Fe5Ni7 [P4/mmm]; r²SCAN; formation energy from the elements -0.1 eV per atom
BaLa2H7 [I4/mmm]; r²SCAN; formation energy from the elements -0.7 eV per atom
LTO Nd₂NiO₄; r2SCAN+U; formation energy from the elements -3.0 eV per atom
C₅Ni₂Th₄ [P2/m]; r²SCAN; formation energy from the elements -0.4 eV per atom
Mg2Pt3Sn2 [R3m]; r²SCAN; formation energy from the elements -0.7 eV per atom
CrNbO4 [I41md]; r2SCAN+U; formation energy from the elements -2.7 eV per atom
LaPS3 [Pna21]; r²SCAN; formation energy from the elements -1.4 eV per atom
Mg₃MnNi₃O₈ [C2/m]; r2SCAN+U; formation energy from the elements -2.1 eV per atom
beta-chromium(III) arsenate; r2SCAN+U; formation energy from the elements -1.8 eV per atom; vs measured: CrAsO4 (phase not stated): formation enthalpy -1062.1 kJ/mol (298.15 K)
S₄Sn₃ [C2/m]; r2SCAN+rVV10; formation energy from the elements -0.4 eV per atom
Hf₂MnSi₂ [C2/m]; r²SCAN; formation energy from the elements -0.7 eV per atom
CaF₈Sc₂ [I4̄2m]; r²SCAN; formation energy from the elements -4.2 eV per atom